Calculated properties

ordered MoTe0.5Se1.5 [No. 156] by r²SCAN+SOC => VB spin splitting 0.00 meV, k-linear spin-splitting coefficient of the valence band 0.07 eV Å, conduction-electron spin splitting 19 meV
C20H10ClFN2O [No. 2] by r²SCAN+SOC => VB spin splitting 0.00 meV, k-linear spin-splitting coefficient of the valence band 0.00 eV Å, conduction-electron spin splitting 0.00 meV, conduction-band spin-splitting coefficient α 0.00 eV Å
Tl2BaCeF8 [No. 47] by r²SCAN+SOC => VB spin splitting 0.00 meV, k-linear spin-splitting coefficient of the valence band 0.00 eV Å, conduction-electron spin splitting 0.00 meV, conduction-band spin-splitting coefficient α 0.00 eV Å
Li4SrBi2 [No. 166] by r²SCAN+SOC => VB spin splitting 0.00 meV, k-linear spin-splitting coefficient of the valence band 0.00 eV Å, conduction-electron spin splitting 0.00 meV, conduction-band spin-splitting coefficient α 0.00 eV Å
LaAc2NpO8 [No. 10] by r²SCAN+SOC => VB spin splitting 0.00 meV, k-linear spin-splitting coefficient of the valence band 0.00 eV Å, conduction-electron spin splitting 0.00 meV, conduction-band spin-splitting coefficient α 0.00 eV Å
InClF2 [P42/mnm] by r²SCAN+SOC => VB spin splitting 0.00 meV, k-linear spin-splitting coefficient of the valence band 0.00 eV Å, conduction-electron spin splitting 0.00 meV, conduction-band spin-splitting coefficient α 0.00 eV Å
Li2CaBr4 [No. 12] by r²SCAN+SOC => VB spin splitting 0.00 meV, k-linear spin-splitting coefficient of the valence band 0.00 eV Å, conduction-electron spin splitting 0.00 meV, conduction-band spin-splitting coefficient α 0.00 eV Å
Na2Ag2HfSe4 [C2/m] by r²SCAN+SOC => VB spin splitting 0.00 meV, k-linear spin-splitting coefficient of the valence band 0.00 eV Å, conduction-electron spin splitting 0.00 meV, conduction-band spin-splitting coefficient α 0.00 eV Å
K2ThGe2O6 [C2/m] by r²SCAN+SOC => VB spin splitting 0.00 meV, k-linear spin-splitting coefficient of the valence band 0.00 eV Å, conduction-electron spin splitting 0.00 meV, conduction-band spin-splitting coefficient α 0.00 eV Å
Na3Sc2AlO6 [No. 12] by r²SCAN+SOC => VB spin splitting 0.00 meV, k-linear spin-splitting coefficient of the valence band 0.00 eV Å, conduction-electron spin splitting 0.00 meV, conduction-band spin-splitting coefficient α 0.00 eV Å
Pb2In(PO4)(P2O7) [P21/c] by r²SCAN+SOC => VB spin splitting 0.00 meV, k-linear spin-splitting coefficient of the valence band 0.00 eV Å, conduction-electron spin splitting 0.00 meV, conduction-band spin-splitting coefficient α 0.00 eV Å
Rb4K3AgF8 [No. 166] by r²SCAN+SOC => VB spin splitting 0.00 meV, k-linear spin-splitting coefficient of the valence band 0.00 eV Å, conduction-electron spin splitting 0.00 meV, conduction-band spin-splitting coefficient α 0.00 eV Å
C10H10Br2N6O2Zn [No. 11] by r²SCAN+SOC => VB spin splitting 0.00 meV, k-linear spin-splitting coefficient of the valence band 0.00 eV Å, conduction-electron spin splitting 0.00 meV, conduction-band spin-splitting coefficient α 0.00 eV Å
AuAsO4 [No. 82] by r²SCAN+SOC => VB spin splitting 130 meV, conduction-electron spin splitting 62 meV
La3CuSiSe7 [P63] by r²SCAN+SOC => VB spin splitting 100 meV, k-linear spin-splitting coefficient of the valence band 0.56 eV Å, conduction-electron spin splitting 0.00 meV
C11H8BrN3O3 [P21] by r²SCAN+SOC => VB spin splitting 0.00 meV, conduction-electron spin splitting 0.00 meV
Bi2Sn2S5 [No. 164] by r²SCAN+SOC => VB spin splitting 0.00 meV, k-linear spin-splitting coefficient of the valence band 0.00 eV Å, conduction-electron spin splitting 0.00 meV, conduction-band spin-splitting coefficient α 0.00 eV Å
Ra2PtThO6 [Fm-3m] by r²SCAN+SOC => VB spin splitting 0.00 meV, k-linear spin-splitting coefficient of the valence band 0.00 eV Å, conduction-electron spin splitting 0.00 meV, conduction-band spin-splitting coefficient α 0.00 eV Å
Se2S [C2] by r²SCAN+SOC => VB spin splitting 39 meV, k-linear spin-splitting coefficient of the valence band 0.25 eV Å, conduction-electron spin splitting 6 meV
RbBeCl3 [No. 12] by r²SCAN+SOC => VB spin splitting 0.00 meV, k-linear spin-splitting coefficient of the valence band 0.00 eV Å, conduction-electron spin splitting 0.00 meV, conduction-band spin-splitting coefficient α 0.00 eV Å
Li2HgSiO4 [I-42m] by r²SCAN+SOC => VB spin splitting 43 meV, conduction-electron spin splitting 0.00 meV
NaAuI2 [No. 166] by r²SCAN+SOC => VB spin splitting 0.00 meV, k-linear spin-splitting coefficient of the valence band 0.00 eV Å, conduction-electron spin splitting 0.00 meV, conduction-band spin-splitting coefficient α 0.00 eV Å
KTlSnSe2 [No. 12] by r²SCAN+SOC => VB spin splitting 0.00 meV, k-linear spin-splitting coefficient of the valence band 0.00 eV Å, conduction-electron spin splitting 0.00 meV, conduction-band spin-splitting coefficient α 0.00 eV Å
Tl3Cu3V2S8 [No. 5] by r²SCAN+SOC => VB spin splitting 1 meV, conduction-electron spin splitting 60 meV, conduction-band spin-splitting coefficient α 0.29 eV Å